Calculated properties

According to MACE-MPA-0 (machine-learned potential), As3NbO7 in C2221 (remark: doubtful: it relaxed to a cell whose proportions differ from the given one's by over 8%) has a formation energy from the elements of -1.63 eV/atom.

According to r2SCAN-L, 2H-NbTe2 in P63/mmc (remark: doubtful: it includes the strain energy of another functional's geometry) has a formation energy from the elements of -0.50 eV/atom.

According to HSE06, Ni2Pd2Cu in Cmcm (remark: doubtful: the cell isn't fully relaxed) has a formation energy from the elements of -0.20 eV/atom.

According to PBEsol, Tl4CsH5 in R-3m, no. 166 has a formation energy from the elements of 0.29 eV/atom.

According to r2SCAN, Na2Sn3GeTe6 in C2/m, no. 12 has a formation energy from the elements of -0.42 eV/atom.

At the MACE-MPA-0 (machine-learned potential) level, Zn6SSeTe4 in Cm, no. 8 shows a formation energy from the elements of -0.45 eV/atom.

According to r2SCAN, CdPb3S3Se in R3m has a formation energy from the elements of -0.66 eV/atom.

According to vdW-DF3-opt1, Ta3W4 in R3m, no. 160 (remark: doubtful: it includes the strain energy of another functional's geometry) has a formation energy from the elements of -0.09 eV/atom.